Simulation summary

We ran TASK on r2SCAN+rVV10 geometries on a polar o-phase (Pca21) Hf$_{0.5}$Zr$_{0.5}$O$_2$ (111) layer between two grounded Ir (111) contacts (6 cation planes thick, ordered alloy, fcc Ir strained to fit the film, abrupt single-domain model, polarization counted from cubic fluorite, with 1/2 N added for each outermost cation at its top interface, at the bottom electrode) (remark: the same calculation in r2SCAN+rVV10 missed its lab check; includes any change in the interface's bonding) and found that its ΔΦ$_B$ for electrons (P away from electrode − P toward electrode) is -0.18 eV.

We ran RPBE on r2SCAN+rVV10 geometries on a capacitor at V = 0 (film: wurtzite Al$_{0.67}$Sc$_{0.33}$N (0001), both electrodes: TiN (111) with Ti termination) (8 cation planes thick, ordered alloy with zigzag chains of the rarer cation, rock-salt TiN strained to fit the film, single domain, with Ga in place of all the outermost cations at its top interface, at the top electrode) (remark: the same calculation in r2SCAN+rVV10 missed its lab check; the electrode is strained by up to 5.6%; an interface reacted; carriers spilled into the film in r2SCAN+rVV10, so barriers and fields reflect a pinned band edge, not the interface; includes any change in the interface's bonding) and found that its ΔΦ$_B$ for electrons (P away from electrode − P toward electrode) is -1.24 eV.

We ran spin-polarized r2SCAN+rVV10 on geometries relaxed without spin on an orthorhombic (Pca2_1) Hf$_{0.5}$Zr$_{0.5}$O$_2$(001) ferroelectric capacitor with Ti-terminated TiN(111) electrodes at zero bias (8 cation planes thick, ordered alloy, rock-salt TiN strained to fit the film, abrupt single-domain model, polarization counted from cubic fluorite, with 1/6 O added for each outermost cation at its top interface, at the bottom electrode) (remark: the same calculation in r2SCAN+rVV10 missed its lab check; sensitive to spin; includes any change in the interface's bonding) and found that its ΔΦ$_B$ for electrons (P away from electrode − P toward electrode) is 0.51 eV.

When a zero-bias MIM junction of FE Hf$_{0.5}$Zr$_{0.5}$O$_2$(111) (Pca2_1) with Ru(0001) on both sides (6 cation planes thick, ordered alloy, hcp Ru strained to fit the film, abrupt single-domain model, polarization counted from cubic fluorite, with Mo in place of the metal of the electrode's first plane at its top interface, at the top electrode) is calculated with TASK on r2SCAN+rVV10 geometries (remark: the same calculation in r2SCAN+rVV10 missed its lab check; includes any change in the interface's bonding), the ΔΦ$_B$ for electrons (P away from electrode − P toward electrode) is -0.13 eV.

We ran PBEsol on r2SCAN+rVV10 geometries on an orthorhombic (Pca2_1) ZrO$_2$(001) ferroelectric capacitor with Ti-terminated TiN(111) electrodes at zero bias (8 cation planes thick, rock-salt TiN strained to fit the film, abrupt single-domain model, polarization counted from cubic fluorite, with 1 O added for each outermost cation at its top interface, at the bottom electrode) (remark: the same calculation in r2SCAN+rVV10 missed its lab check; includes any change in the interface's bonding) and found that its ΔΦ$_B$ for electrons (P away from electrode − P toward electrode) is 0.30 eV.